DFT (PBEsol) predicts that the band of the bend of CH bonded to two C and Ru (mixed with the wag of CH2 bonded to two C; the 2nd highest in wavenumber of 8 such; one mode per cell) at the reacting site after the step Ru(chd)(CO)3 → Ru(chd)(CO)2* + CO (chd = 1,3-cyclohexadiene) on (101)-oriented alpha-cristobalite SiO2 with 4.9 Q3 Si-OH surface sites per nm² (lateral cell size 1.6 nm²) (remark: such values missed their lab check in r2SCAN+rVV10; the product may have lower forms) has a band position (harmonic approximation) of 1302 cm-1.